crystal; system; functional; remark; transition level above valence band of In0.5Ga0.5As (0/-1) [eV]; transition level above valence band of In0.5Ga0.5As (0/-2) [eV]
Si on As's site with added H near the interface of Al2O3 on As-terminated In0.5Ga0.5As(001); 3.8 Å below the upper Al2O3/As-terminated In0.5Ga0.5As(001) interface (interface 1), in the In0.5Ga0.5As; TASK; "one site in one model; one charge is only metastable; the passivant doesn't stay bonded at the defect; its depth differs with its charge; the same calculation in HSE06 missed its lab check"; 1.49; 1.03